First-principles data

Compound	Case	Theory	Remark	Energy of the initial state with respect to the neutral dangling bond plus free NH₃ [eV]
•Ge≡Ge3 defect near the GeO₂/Ge(001) interface	0.9 Å into the Ge from interface 1, total charge 0, reaction: among the atoms of Ge• + NH3, a step that breaks Ge-Ge and N-H and forms Ge-H and Ge-N	HSE06	one path at one site in one model; an end point may not be fully relaxed; may include a change elsewhere in the stack; not checked against measurements	-0.22